First-principles data

TiRu2O6 (space group P42/mnm), no spin by r2SCAN+U => bulk modulus K 268 GPa
Y2ReC2 (space group Pnma, No. 62) by r2SCAN meta-GGA => cell volume per atom 16.6 Å³ per atom
TaNb4Fe4Si4 (space group I4/m), (101) surface by r2SCAN meta-GGA => surface energy σ 2.81 J/m2
Mn2TiGe (space group Fm-3m), double counting: fixed, bands: r2scan, kelvin: 600 by r2SCAN+DMFT at 600 K with a fixed double counting => magnetic-ion share of the DMFT DOS at the gap edge where that share is smaller (0 if gapless or if a wide band sets the gap) 0.00 %
Sr2FeRuO6 (space group Fm-3m, No. 225) by r2SCAN meta-GGA => theoretical density 5.89 g/cm³, ΔE vs. competing phases -36 meV atom⁻¹
pyrochlore Y2Ti2O7 by r2SCAN meta-GGA => magnetization M 0.00 μB per atom
Sc6MnNi (space group Pmc21, No. 26) by r2SCAN meta-GGA => theoretical density 3.74 g/cm³, ΔE vs. competing phases 34 meV atom⁻¹, E_coh 4.13 eV atom⁻¹, density of states at the Fermi level 0.94 per eV per atom
Zn4Ge5As6Te (space group F-43m, No. 216) by r2SCAN meta-GGA => theoretical Eg 0.00 eV
Ti4Mn3Fe (space group Im-3m) by r2SCAN meta-GGA => bulk modulus K 60 GPa
HfZr3C2 (space group Pmn21, No. 31) by r2SCAN meta-GGA => ΔEf -0.69 eV atom⁻¹
In2RuO6 (space group P42/mnm) by r2SCAN meta-GGA => cell volume per atom 12.2 Å³ per atom
MnFe5 (210) (space group F-43m, No. 216) by r2SCAN meta-GGA => vacuum work function 4.00 eV
WRh (space group Pmma, No. 51) by r2SCAN meta-GGA => theoretical Eg 0.00 eV [measured: WRh (phase not stated): band gap 0 eV (a metal, no gap)]
HfO(CO3) (space group P-6m2, No. 187) by r2SCAN+rVV10 => theoretical density 5.60 g/cm³, ΔE vs. competing phases 177 meV atom⁻¹, E_coh 6.75 eV atom⁻¹
CuFeSe2 (space group P1, No. 1) by HSE06 hybrid DFT => theoretical direct gap Eg^dir 1.13 eV
GaTi2TaO8 (space group P21/m, No. 11) by r2SCANh => magnetization M 0.00 μB per atom